DFT results

With DFT-r2SCAN, we obtain for Y3InN in Pm-3m a G of 70 GPa and an E of 167 GPa.
With DFT-r2SCAN, we obtain for Zr6N5 in C2/m a G of 124 GPa and an E of 315 GPa.